TASK predicts that interstitial-type O defect near the boundary of non-crystalline HfO2 on non-crystalline InGa3Zn2O8 (in a-InGa3Zn2O8 0.2 Å from interface 1, nearest neighbours 1 Hf + 1 O + 1 Zn when q = 0, 1 Hf + 1 In + 1 Zn when q = -2) (remark: one site in one model; the glass itself may hold the carrier; includes a wider rearrangement of the stack; the defect moves or rebonds away from this site; not converged with the cell's size; its depth differs with its charge; the same calculation in HSE06 missed its lab check) has a thermodynamic transition level ε(0/-2) relative to the valence band maximum of amorphous InGa3Zn2O8 of 0.82 eV.